DFT results

Ga2Co3Mn3 (P-4m2) / PET-OMat-S (machine-learned potential) (remark: without LO-TO splitting) / maximum zone-center phonon frequency (no LO-TO splitting) 276 cm⁻¹
Sn3TiS3Se5 (P3m1) / MACE-MPA-0+D3(BJ) (machine-learned potential) / volume per atom 23 Å^3/atom
YGa2AlN4 (P-42m) / SevenNet-l3i5 (machine-learned potential) (remark: without LO-TO splitting) / maximum zone-center phonon frequency (no LO-TO splitting) 690 cm⁻¹
InB3P4 (P-43m) / AM05 / heat of formation 0.0 eV atom⁻¹
La4N2Te3 (Pnnm) / DFT-PBE / volume per atom 30 Å^3/atom
MgZnO2 (Pm) / PET-OMAD-S (machine-learned potential) / volume per atom 12 Å^3/atom
rock salt ZrN / DFT-PBE / electronic density of states near the Fermi level (within about 0.2 eV) 0.338 states/eV per atom / mean carrier speed at the Fermi energy 10.12 10⁵ m/s
BiNaSeTe (P3m1) / PET-OMat-S (machine-learned potential) / bulk modulus B_0 17 GPa
NbTa3C4 (Cmmm), uniaxial [010] strain of -3%, laterally clamped / DFT-PBE / mean nearest-neighbour distance 2.168 Å / smallest first-neighbour distance of carbon 2.164 Å / distance from C to its farthest first-shell neighbor 2.252 Å
V4CuCaO12 (P-1), biaxial ε_∥ = -0.75%, (001) plane / DFT-PBE / volume per atom 14 Å^3/atom
In3P2Sb (I-4m2) / MS2 (remark: doubtful: it includes the strain energy of another functional's geometry) / heat of formation -0.2 eV atom⁻¹
Bi2Co3Cr3 (P-6m2) / DFT-PBE / volume per atom 15 Å^3/atom